First-principles data

4H-SiC, defect pair of the C self-interstitial and interstitial O, total spin moment of 0 μB in the +2 charge state and 1 μB in the +1 charge state; DD-r²SCAN (remark: such values missed their lab check); ΔE_rel at q = +2, initial geometry q = +1: 0.45 eV; HR factor, q = +2, starting at the q = +1 geometry: 5.5; accepting-mode phonon energy ħΩ for charge state +2, along the +2/+1 configuration coordinate: 75 meV; ΔE_rel at q = +1, initial geometry q = +2: 0.44 eV; HR factor, q = +1, starting at the q = +2 geometry: 5.5; accepting-mode phonon energy ħΩ for charge state +1, along the +2/+1 configuration coordinate: 74 meV
C (space group Fd-3m), Al on C's site next to interstitial H, net spin 1 μB at charge -1 and 0 μB at charge -2; DFT-HSE06 (remark: the pair isn't bound at some charges; such values missed their lab check); ΔE_rel at q = -1, initial geometry q = -2: 0.21 eV; HR factor, q = -1, starting at the q = -2 geometry: 2.6; accepting-mode phonon energy ħΩ for charge state -1, along the -1/-2 configuration coordinate: 80 meV; ΔE_rel at q = -2, initial geometry q = -1: 0.24 eV; HR factor, q = -2, starting at the q = -1 geometry: 2.9; accepting-mode phonon energy ħΩ for charge state -2, along the -1/-2 configuration coordinate: 81 meV
monoclinic HfO2, defect pair of a Ti-on-Hf substitution and interstitial H, spin state with total moment 0 μB for defect charge -1 and 1 μB for defect charge -2, metastable form of the defect at charge -1; DD-r²SCAN (remark: one charge is never the lowest (negative U); the pair isn't bound at some charges; such values missed their lab check); ΔE_rel at q = -1, initial geometry q = -2: 1.07 eV; HR factor, q = -1, starting at the q = -2 geometry: 19; accepting-mode phonon energy ħΩ for charge state -1, along the -1/-2 configuration coordinate: 49 meV; ΔE_rel at q = -2, initial geometry q = -1: 1.13 eV; HR factor, q = -2, starting at the q = -1 geometry: 21; accepting-mode phonon energy ħΩ for charge state -2, along the -1/-2 configuration coordinate: 47 meV
θ-Al2O3 (space group C2/m, No. 12), Hf-on-Al substitution, Al site surrounded by 6 O atoms averaging 1.93 Å away, m_tot(q = 0) = 1 μB, m_tot(q = -1) = 0 μB; DFT-HSE06 (remark: such values missed their lab check); ΔE_rel at q = 0, initial geometry q = -1: 1.73 eV; HR factor, q = 0, starting at the q = -1 geometry: 43; accepting-mode phonon energy ħΩ for charge state 0, along the 0/-1 configuration coordinate: 35 meV; ΔE_rel at q = -1, initial geometry q = 0: 1.58 eV; HR factor, q = -1, starting at the q = 0 geometry: 30; accepting-mode phonon energy ħΩ for charge state -1, along the 0/-1 configuration coordinate: 46 meV
beta-Si3N4, defect pair of an Al-on-Si substitution and a C-on-Si substitution, total spin moment of 2 μB in the +1 charge state and 1 μB in the 0 charge state; DD-r²SCAN (remark: the same atoms are lower as another defect; from an extrapolated curve; such values missed their lab check); ΔE_rel at q = +1, initial geometry q = 0: 0.88 eV; HR factor, q = +1, starting at the q = 0 geometry: 15
MgO, C-on-O substitution, total spin moment of 2 μB in the +2 charge state and 3 μB in the +1 charge state; DFT-r2SCAN (remark: one charge is never the lowest (negative U); from an extrapolated curve; such values missed their lab check); ΔE_rel at q = +2, initial geometry q = +1: 2.15 eV; ΔE_rel at q = +1, initial geometry q = +2: 5.94 eV
InGaZnO4 (space group P2/m, No. 10), defect pair of a N-on-O substitution and a Zn-site vacancy, ordered-cation cell, O site, neighbours 2 Ga + 2 Zn, d_avg = 2.03 Å, M = 0 μB (q = -1), M = 1 μB (q = -2), metastable at q = -1; DD-r²SCAN (remark: one charge is never the lowest (negative U); a lower electronic state was found; such values missed their lab check); ΔE_rel at q = -1, initial geometry q = -2: 0.78 eV; HR factor, q = -1, starting at the q = -2 geometry: 20; accepting-mode phonon energy ħΩ for charge state -1, along the -1/-2 configuration coordinate: 31 meV; ΔE_rel at q = -2, initial geometry q = -1: 0.91 eV; HR factor, q = -2, starting at the q = -1 geometry: 23; accepting-mode phonon energy ħΩ for charge state -2, along the -1/-2 configuration coordinate: 34 meV
wurtzite AlN (space group P63mc), Mg on Al's site next to a vacancy of Al, net spin 2 μB at charge -2 and 1 μB at charge -3; DFT-HSE06 (remark: the pair isn't bound at some charges; such values missed their lab check); ΔE_rel at q = -2, initial geometry q = -3: 0.68 eV; HR factor, q = -2, starting at the q = -3 geometry: 11; accepting-mode phonon energy ħΩ for charge state -2, along the -2/-3 configuration coordinate: 55 meV; ΔE_rel at q = -3, initial geometry q = -2: 0.79 eV; HR factor, q = -3, starting at the q = -2 geometry: 12; accepting-mode phonon energy ħΩ for charge state -3, along the -2/-3 configuration coordinate: 60 meV
GaAs, defect pair of an O-on-As substitution and an As-site vacancy, spin state with total moment 0 μB for defect charge +2 and 1 μB for defect charge +1, metastable form of the defect at charge +2; DFT-r2SCAN (remark: one charge is never the lowest (negative U); such values missed their lab check); ΔE_rel at q = +2, initial geometry q = +1: 0.46 eV; ΔE_rel at q = +1, initial geometry q = +2: 0.40 eV
beta-Ga2O3 (space group C2/m, No. 12), defect pair of a S-on-O substitution and a Ga-site vacancy, CN(Ga site) = 4 O at 1.84 Å on average, CN(O site) = 3 Ga at 1.91 Å on average, total moment 0 μ_B in the -1 charge state and 1 μ_B in the -2 charge state, using the metastable structure of the -1 charge state; DFT-HSE06 (remark: the same atoms are lower as another defect; a lower electronic state was found; one charge is never the lowest (negative U); from an extrapolated curve; such values missed their lab check); ΔE_rel at q = -2, initial geometry q = -1: 3.12 eV
wurtzite GaN (space group P63mc), O on N's site next to interstitial H, net spin 0 μB at charge +2 and 1 μB at charge +1, in a metastable form at charge +2; HISS (remark: one charge is never the lowest (negative U); the pair isn't bound at some charges; from an extrapolated curve; such values missed their lab check); ΔE_rel at q = +1, initial geometry q = +2: 1.25 eV; HR factor, q = +1, starting at the q = +2 geometry: 41
low quartz (SiO2), defect pair of an Al-on-Si substitution and an O-site vacancy, spin state with total moment 0 μB for defect charge +1 and 1 μB for defect charge 0, metastable form of the defect at charge +1; HISS (remark: it has rearranged away from the named sites; one charge is never the lowest (negative U); such values missed their lab check); ΔE_rel at q = +1, initial geometry q = 0: 3.25 eV; ΔE_rel at q = 0, initial geometry q = +1: 3.08 eV
ZrSiO4 (space group I41/amd), N on O's site, net spin 0 μB at charge +5 and 1 μB at charge +4, in a metastable form at charge +4; DFT-HSE06 (remark: it has rearranged away from the named sites; the same atoms are lower as another defect; a lower electronic state was found; an unsure charge correction; such values missed their lab check); ΔE_rel at q = +5, initial geometry q = +4: 3.55 eV; ΔE_rel at q = +4, initial geometry q = +5: 0.48 eV
bixbyite In2O3, Os-on-In substitution, In site with 6 O ligands, mean bond length 2.19 Å, net spin moment 2 μB when the charge is +3 and 3 μB when it is +2, metastable geometry at charge +2; HISS (remark: such values missed their lab check); ΔE_rel at q = +3, initial geometry q = +2: 1.12 eV; HR factor, q = +3, starting at the q = +2 geometry: 29; accepting-mode phonon energy ħΩ for charge state +3, along the +3/+2 configuration coordinate: 35 meV; ΔE_rel at q = +2, initial geometry q = +3: 1.28 eV; HR factor, q = +2, starting at the q = +3 geometry: 33; accepting-mode phonon energy ħΩ for charge state +2, along the +3/+2 configuration coordinate: 36 meV
Si, defect pair of a substitutional Zn impurity and interstitial Na, total spin moment of 1 μB in the 0 charge state and 0 μB in the -1 charge state; DFT-r2SCAN (remark: less sure for a partly filled level; depends on the cell's size; such values missed their lab check); ΔE_rel at q = 0, initial geometry q = -1: 0.03 eV; HR factor, q = 0, starting at the q = -1 geometry: 1.1; accepting-mode phonon energy ħΩ for charge state 0, along the 0/-1 configuration coordinate: 25 meV; ΔE_rel at q = -1, initial geometry q = 0: 0.04 eV; HR factor, q = -1, starting at the q = 0 geometry: 1.3; accepting-mode phonon energy ħΩ for charge state -1, along the 0/-1 configuration coordinate: 29 meV
hexagonal La2O3, C-on-La substitution, spin state with total moment 1 μB for defect charge -2 and 2 μB for defect charge -3, metastable form of the defect at charge -3; DFT-HSE06 (remark: it has rearranged away from the named sites; one charge is never the lowest (negative U); the same atoms are lower as another defect; such values missed their lab check); ΔE_rel at q = -2, initial geometry q = -3: 1.01 eV; HR factor, q = -2, starting at the q = -3 geometry: 35; accepting-mode phonon energy ħΩ for charge state -2, along the -2/-3 configuration coordinate: 23 meV; accepting-mode phonon energy ħΩ for charge state -3, along the -2/-3 configuration coordinate: 23 meV
monoclinic ZrO2 (space group P2_1/c, No. 14), Mg-on-Zr substitution, total spin moment of 0 μB in the 0 charge state and 1 μB in the -1 charge state; HISS (remark: a lower electronic state was found; one charge is never the lowest (negative U); from an extrapolated curve; such values missed their lab check); ΔE_rel at q = -1, initial geometry q = 0: 4.68 eV
rutile TiO2 (space group P42/mnm), W on Ti's site, net spin 1 μB at charge +1 and 2 μB at charge 0; DFT-HSE06 (remark: depends on the cell's size; from an extrapolated curve; such values missed their lab check); ΔE_rel at q = 0, initial geometry q = +1: 0.88 eV; HR factor, q = 0, starting at the q = +1 geometry: 19